First-principles data

formula  symmetry  system  theory  remark  result  expt.
Sc3YN  Pm-3m, no. 221  -  PBEsol  doubtful  electron-phonon coupling constant λ 1.429; electrons' mean free path at 300 K 0.954 nm  -
fcc Pt  -  -  r2SCAN  -  electron-phonon coupling constant λ 0.698; electrons' mean free path at 300 K 5.057 nm  electron–phonon coupling constant = 0.6 (empirical, from tunnelling, Tc and specific heat)
W2AgPt  Pmm2, no. 25  in the unit cell of W2IrPt  PBEsol  -  electron-phonon coupling constant λ 0.300; electrons' mean free path at 300 K 7.885 nm  -
AuGa2  Fm-3m  -  r2SCAN  -  electron-phonon coupling constant λ 0.570; electrons' mean free path at 300 K 11.03 nm  electron–phonon coupling constant = 0.442 (fluorite, single crystal, by McMillan's formula, from measured Tc, assuming mu* = 0.1)
Ga-I  -  [010], [001] shear strain component = +1.8%  PBEsol  -  electron-phonon coupling constant λ 0.426; electrons' mean free path at 300 K 12.98 nm  unstrained Ga (Cmce): electron–phonon coupling constant = 0.42 (by McMillan's formula, from superconducting Tc)
hcp Zn  P63/mmc, no. 194  under biaxial strain of +4.5% in the (11-20) plane, other dimensions fixed  PBEsol  -  electron-phonon coupling constant λ 1.026; electrons' mean free path at 300 K 7.316 nm  unstrained Zn (P63/mmc): electron–phonon coupling constant = 0.38 (by McMillan's formula, from measured Tc with mu* = 0.13)
rock-salt TiN  Fm-3m  -  r2SCAN  -  electron-phonon coupling constant λ 0.759; electrons' mean free path at 300 K 3.715 nm  -
perovskite-type LuRh3B  -  -  r2SCAN  -  electron-phonon coupling constant λ 0.274; electrons' mean free path at 300 K 6.377 nm  -
rock-salt NbC  Fm-3m  -  PBEsol  -  electron-phonon coupling constant λ 0.797; electrons' mean free path at 300 K 4.129 nm  electron–phonon coupling constant = 0.61
ε-ZrH2  I4/mmm, no. 139  -3.6% uniaxial deformation along [100], cell otherwise fixed  r2SCAN  -  electron-phonon coupling constant λ 0.241; electrons' mean free path at 300 K 12.58 nm  -
TiAgAl2  P-6m2  -  r2SCAN  doubtful  electron-phonon coupling constant λ 0.394  -
face-centered cubic Al  -  biaxial ε_∥ = -1%, (110) plane  r2SCAN  doubtful: the k-mesh, or the interpolation on it, may be too coarse  electron-phonon coupling constant λ 0.361; electrons' mean free path at 300 K 28.40 nm  unstrained Al (Fm-3m): electron–phonon coupling constant = 0.38 (by McMillan's formula)